formula & case & theory & remark & result \\
\hline
an extra Ir atom in amorphous Ir45Ta55 & relaxed from the largest voids, mean over sites & r²SCAN & a learned potential made the glass & Ir Bader charge in the transition state for the lowest-barrier migration hop -1.24 e; volume assigned to iridium by Bader partitioning at the transition state of the lowest-activation-energy hop 19.2 Å^3; Ir magnetic moment at the saddle point of the easiest hop 0.0 μ_B; nearest-neighbor distance of Ir at the saddle point of the lowest-barrier hop 2.51 Å \\
clean Ir(111) & surface Ir atom (bonded to 9 Ir, and to N and Zr of the adsorbate; 0.2 Å above the adsorbate-free surface's top heavy atom; one of 2 alike) beside reacted ZrCp(NMe2)3 (split into C9H17N2Zr (on Ir) and C2H6N (on Ir)), θ = 0.98 nm⁻² & r2SCAN on r2SCAN+rVV10 geometries & other products may be lower & ground-state Bader charge of Ir -0.01 e; final-state Bader charge of Ir, including the core-hole charge -0.15 e \\
one Ir atom on a free-standing 1H-WSe2 monolayer with a top-bottom Se vacancy pair at the closest possible separation & where the atom settles on the sheet & r2SCAN+rVV10 & - & Bader charge on the Ir atom -0.51 e; Hirshfeld moment on Ir 0.77 μ_B; total spin magnetic moment 1 μ_B; shortest Ir-W distance 2.52 Å \\
Ir substituting for Ru in amorphous Ru46W28N26 & mean of the per-site values & r²SCAN & a learned potential made the glass & Bader charge on the Ir atom -0.32 e; V_B(Ir) 16.0 Å^3; magnetic moment of the iridium atom, m(Ir) 0.0 μ_B; shortest interatomic distance from Ir 2.04 Å \\
one Ir atom on a free-standing 1H-WS2 monolayer with a top-bottom S vacancy pair at the closest possible separation & where the atom settles on the sheet & r2SCAN+rVV10 & - & Bader charge on the Ir atom -0.40 e; Hirshfeld moment on Ir 0.79 μ_B; total spin magnetic moment 1 μ_B; shortest Ir-W distance 2.54 Å \\
one Ir adatom on 2% biaxially tensile-strained free-standing monolayer 1H-MoS2 with two S vacancies, one on each face, as near as they can be & where the atom settles on the sheet & r2SCAN+rVV10 & - & Bader charge on the Ir atom -0.51 e; Hirshfeld moment on Ir 0.68 μ_B; total spin magnetic moment 1 μ_B; shortest Ir-Mo distance 2.49 Å \\
isolated Ir atom on free-standing monolayer h-BN with a four-atom hole (one N and its 3 neighbours) passivated by one H on each of its 6 rim atoms & where the atom settles on the sheet & r2SCAN+rVV10 & - & Bader charge on the Ir atom -0.08 e; Hirshfeld moment on Ir 0.87 μ_B; total spin magnetic moment 1 μ_B; shortest Ir-N distance 2.02 Å; shortest Ir-B distance 2.25 Å \\
iridium interstitial in amorphous Ta4N & atom relaxed after insertion at the largest voids, unweighted mean over sites & r²SCAN & a learned potential made the glass & Ir Bader charge in the transition state for the lowest-barrier migration hop -1.75 e; volume assigned to iridium by Bader partitioning at the transition state of the lowest-activation-energy hop 23.0 Å^3; Ir magnetic moment at the saddle point of the easiest hop 0.0 μ_B; nearest-neighbor distance of Ir at the saddle point of the lowest-barrier hop 2.40 Å \\